migration of C atoms through the bulk iridium lattice; rev-vdW-DF2 (remark: the same calculation in r2SCAN missed its lab check); ΔE_sub of C relative to the most stable C state there 0.78 eV; excess energy of C on an interstitial site over the most favorable C configuration there 0.00 eV
C diffusion in bulk bcc Ta; DFT-r2SCAN (remark: this method missed its lab check); ΔE_sub of C relative to the most stable C state there 3.10 eV; excess energy of C on an interstitial site over the most favorable C configuration there 0.00 eV